When tetragonal Hf0.5Zr0.5O2 (P42/nmc) (clamped to the polar phase's (011) plane at +1% biaxial strain, in its own lowest orientation, one quasi-random Hf16Zr16O64 cell) is calculated with r2SCAN+rVV10, the average AIM (Bader) charge of Hf is 2.73 e, the average AIM (Bader) charge of Zr is 2.69 e and the average AIM (Bader) charge of O is -1.36 e.
When pseudomorphic Zn on V(110) is calculated with rev-vdW-DF2 (remark: the same calculation in r2SCAN+rVV10 missed its lab check on wetting; a layer relaxed to another structure in this method), the energy cost per atom of placing the first monolayer in the second layer, with the substrate's top layer above it is 0.96 eV.
We ran r2SCAN+rVV10 on the reaction Si-N + H2 → Si-H + H-N of one molecule with one Si-N bond in amorphous SiBCN with 8% H (modelled as Si28B24N54C8H10) (at one 1.77 Å bond picked as typical, with the attacked Si bonded to 4 N, and the leaving N to 1 B and 2 Si at angles of 110° and 130° to the bond, at the transition state) (remark: the glass is a bond-switching model; the highest of 2 saddles; the attacked bond doesn't fully break) and found that its imag. freq. (rest of host fixed) is 107 cm-1, its Si–N distance (attacked atom to leaving atom) is 2.68 Å, its distance from the molecule-derived attacking H to the attacked Si site is 1.47 Å, its distance between the molecule's attacking and transferred hydrogen atoms is 1.90 Å and its N···H distance (leaving atom to transferred atom) is 1.02 Å.
We ran one-shot HSE06 on r2SCAN+rVV10 orbitals and geometries on a free-standing brookite TiO2 nanosheet with (100) faces and 6 cation layers (indexed on a 9.2 × 5.4 × 5.1 Å cell, with 1 × (O replaced by 2 Cl) on each face per 28 Å² cell) (remark: not checked against measurements; these methods wrongly put other TiO2 phases below rutile) and found that its energy relative to the bulk rutile (P42/mnm) phase and free HCl and H2O at 0 K is 162.1 meV per cation and its bulk energy of the corresponding polymorph with respect to rutile (P42/mnm) is -42.7 meV per cation.
We ran rev-vdW-DF2//r2SCAN+rVV10 on HfCp2Me2 adsorbed on Si(100)-(2×1), with one OH and one H on each dimer, and every OH on the same side of the row (coverage 0.85 per nm², intact) (remark: not checked against measurements) and found that its adsorption energy (negative if bound) is -0.71 eV.
We ran harmonic transition-state theory on RPBE//rev-vdW-DF2 on the reaction SiH3Br* → SiH3* + Br* on Si-terminated tetragonal WSi2(112) and found that its log10 of the site-normalized backward rate constant in s⁻¹ at unit coverages, 300 °C is -2.9 and its log10 of the probability of reaction per surface impingement from the gas at 300 °C is -7.9.
We ran HSE06 + Boltzmann transport with a constant mean free path on tetragonal Ru4Al3B2 (space group P4/mmm, #123) (r2SCAN structure) (remark: not checked against measurements) and found that its three-axis-averaged transverse orbital Δρ/ρ(0) at Bℓ = 100 T nm (ℓ the mean free path) is 2.6 %, its three-axis-averaged transverse orbital Δρ/ρ(0) at Bℓ = 1000 T nm (ℓ the mean free path) is 61 %, its orbital LMR at B × MFP = 100 T nm (mean of three axes) is 0.78 % and its orbital LMR at B × MFP = 1000 T nm (mean of three axes) is 12 %.
When the reaction WF6 → WF5* + F* at a full inhibitor layer of bis(dimethylamino)dimethylsilane (bound by SiMe2(NMe2)2 → SiC4H12N* + C2H6N*; 1.1 per nm²), less one molecule per cell, on clean TiN(100) (1.78 nm² cell, gas at 10 Pa) is calculated with transition-state theory on rev-vdW-DF2//r2SCAN+rVV10 (remark: not checked against measurements; its electronic state is in doubt; with estimated vibrations), the activation energy of the reaction from the adsorbed state, from the local Arrhenius slope at 400 °C is 0.65 eV, the decadic logarithm of the rate coefficient in s⁻¹ for reaction out of the adsorbed state at 400 °C is 8.4, the decadic logarithm of the reverse reaction rate constant, k in s⁻¹, at 400 °C is 0.8 and the log10 of the fraction of impinging molecules that react at 400 °C is 0.0.
When the reaction RuO4 → RuO3* + O* at a full inhibitor layer of N,N-dimethylaniline (bound by PhNMe2 → C8H10N* + ½ H2; 1.9 per nm²) on bare Ru(0001) slab (1.57 nm² cell, gas at 10 Pa) is calculated with transition-state theory on r2SCAN+rVV10 (remark: not checked against measurements; from a constrained structure, not a true saddle; other bonds change too; the inhibitors move aside, over an unknown barrier; with estimated vibrations), the log10 of the net rate per site in s⁻¹ at 150 °C, ignoring competing reactions is 4.3, the log10 of the net rate per site in s⁻¹ at 250 °C, ignoring competing reactions is 4.3 and the log10 of the net rate per site in s⁻¹ at 350 °C, ignoring competing reactions is 4.2.
When the complex formed by a fluorine interstitial and boron replacing carbon in 4H-silicon carbide (in its lowest form at each charge) is calculated with HSE (remark: a charge isn't stable at this strain; not checked against measurements), the ε(+1/0) − E_VBM at +2% biaxial (001) strain is 0.504 eV.
We ran DFT-LDA on wurtzite AlN with 4.17% Ca and 2.08% V on the cation sublattice (stress-free, one quasi-random Al45Ca2VN48 cell) (remark: not checked against measurements) and found that its lattice parameter a is 3.118 Å and its lattice constant c is 4.967 Å.
We ran ωB97M-V//ωB97X-D3(BJ) on the reaction BCl3(g) + Si2Cl6(g) → BCl2SiCl3(g) + SiCl4(g) (remark: not checked against measurements) and found that its activation enthalpy at 298 K relative to the separated reactants on the singlet surface is 234.9 kJ mol⁻¹.
When an O atom (neighbours Ga at 1.82 Å (which has 4 O), In at 2.02 Å (6 O), Zn at 2.06 Å (5 O)) in a-InGaZnO4 (cooling rate 270 K/ps) (defect-free, quenched sample 3, 1 eV broadening, energy scale calibrated to ZnO's measured peak) is calculated with LAK with a full core hole on r2SCAN geometries (remark: not checked against measurements; a learned potential made the glass), the cross section at the 1st of 4 maxima in the O K-edge NEXAFS spectrum is 0.96 Mb, the oxygen K-edge photoabsorption cross section at peak 2 of 4 is 0.79 Mb, the O K-edge XANES peak cross-section (peak 3 of 4) is 0.65 Mb and the σ_abs at the 4th of 4 O K-edge maxima is 0.37 Mb.
We ran ωB97X-D3(BJ) on the transition state of the gas-phase reaction CoCp(CO)2 + SiCl(OSiH3)3 → CoCl(CO)2 + Si(OSiH3)3(cyclo[CHCHCHCHCH]) (singlet path; second reactant: a molecular model of a chloride; surface modeled: silica) and found that its magnitude of ν_imag is 72 cm-1 and its Hirshfeld charge of the first reactant fragment is 0.49 e.
When Ga-doped polar orthorhombic Hf0.5Zr0.5O2 (Pca2₁) with Ga on 6.25% of cation sites and charge-compensating vacancies on 1.56% of O sites (clamped to the polar phase's (001) plane at -2% biaxial strain, in its own lowest orientation, one quasi-random Hf15Zr15Ga2O63 cell) is calculated with HSE06 on r2SCAN+rVV10 geometries (remark: not checked against measurements), the ΔE_HOMO relative to the polar Pca2_1 film, aligned at the anions is -0.08 eV and the conduction band minimum relative to that of the polar Pca21 film (aligned at the anions) is -0.21 eV.
When V_OH defect (one H inside an O vacancy) in amorphous Ga2O3 (mean over sites) is calculated with DD-PBE0 (remark: a learned potential made the glass; not checked against measurements), the minimum barrier for a single hop converting M–H to hydroxyl, q = +1 is 1.43 eV and the minimum single-hop migration barrier of H among metal sites, q = +1 is 1.66 eV.
We ran RPBE ΔSCF on r2SCAN+rVV10 geometries on a surface Si atom (bonded to 4 Ni and Si, and to N of the adsorbate; 0.1 Å above the adsorbate-free surface's top heavy atom) beside adsorbed atomic N on bare, unpassivated NiSi(010) (space group No. 62, Pnma setting, b shortest) (coverage 0.89 per nm²) (remark: its lab check passed, but had no case like this; the thin slab distorts; the surface is metastable, as it has a lower form) and found that its BE(Si 2p3/2) relative to the Fermi edge with single-line experimental calibration is 99.70 eV and its Si 2p3/2 core-level shift with respect to the substrate line is 0.03 eV.
When the Σ9 (111)/(-1-15)[1-10] asymmetric tilt grain boundary in L12 Al3Sc is calculated with r2SCAN + Landauer transport (remark: this method missed its lab check on pure metals' clean boundaries), the RA is 2.03 fΩ m², the electron reflection coefficient R (mean), (111) side incidence is 51.8 %, the electron reflection coefficient R (mean), (-1-15) side incidence is 54.6 % and the Landauer conductance per unit area is 0.2625 ×10¹⁵ S/m².
We ran scalar-relativistic r2SCAN on an isolated neutral Ru–Os atom pair (lowest electronic state found) and found that its gap from the lowest to the next electron configuration found with the atoms 0.4 Å apart is 0.05 eV, its gap from the lowest to the next electron configuration found with the atoms 0.45 Å apart is 0.08 eV, its gap from the lowest to the next electron configuration found with the atoms 0.5 Å apart is 0.40 eV, its gap from the lowest to the next electron configuration found with the atoms 0.6 Å apart is 0.39 eV, its gap from the lowest to the next electron configuration found with the atoms 0.8 Å apart is 0.09 eV and its gap from the lowest to the next electron configuration found with the atoms 0.9 Å apart is 0.37 eV.
When an isolated neutral C–P atom pair (lowest electronic state found, head-on collision, by centre-of-mass energy) is calculated with scalar-relativistic CCSD(T) (remark: not checked against measurements), the r_min(E = 1 eV) is 1.210 Å, the r_min(E = 3 eV) is 1.172 Å, the r_min(E = 10 eV) is 1.080 Å, the r_min(E = 30 eV) is 0.933 Å, the r_min(E = 100 eV) is 0.692 Å and the r_min(E = 300 eV) is 0.4741 Å.
We ran optB88-vdW//rev-vdW-DF2 on the reaction HCl* + O* → OH* + Cl* on Al-terminated RuAl(100) (remark: the same calculation in rev-vdW-DF2 missed its lab check) and found that its ΔE‡ from the separately adsorbed reactants is 0.11 eV.
When tetragonal (P42/nmc) ZrO2 with La on 3.12% of the cation sites and Ta on 3.12% of the cation sites (stress-free, one quasi-random Zr30LaTaO64 cell) is calculated with r2SCAN+rVV10, the volume per cation site is 33.94 Å3.
We ran CCSD(T)//PBE0-D3(BJ) on the gas-phase reaction Pd(acac)2 → Pd(acac) + acac (acac: acetylacetonato) (remark: not checked against measurements) and found that its ΔH_diss(298 K) of the bond is 353.2 kJ mol⁻¹.
We ran r²SCAN on an O atom (bonded to 3 Ga; 3.22 Å from the defect) at an O vacancy (charge +2; the missing O was bonded to 1 In, 2 Ga and 1 Zn; nearest metals Ga at 2.4 Å, Zn at 2.5 Å, In at 2.5 Å, Ga at 2.8 Å and Ga at 3.6 Å) in amorphous InGaZnO_x (In/Ga/Zn molar ratio 1/2/1) (remark: such values missed their lab check; a learned potential made the glass) and found that its ¹⁷O C_Q is 3.39 MHz and its EFG asymmetry parameter η is 0.76.